DFT results

When LiAgAl₂TeSe₃ (space group Cm, monoclinic) is calculated with LDA (remark: doubtful: it includes the strain energy of another functional's geometry), the energy of mixing from LiAgAl2Se4 and LiAgAl2Te4 in the I-42m structure is 7.750 meV/atom.
When LiAgAl₂Te₃Se (space group Cm, monoclinic) is calculated with LDA (remark: doubtful: it includes the strain energy of another functional's geometry), the energy of mixing from LiAgAl2Se4 and LiAgAl2Te4 in the I-42m structure is 6.964 meV/atom.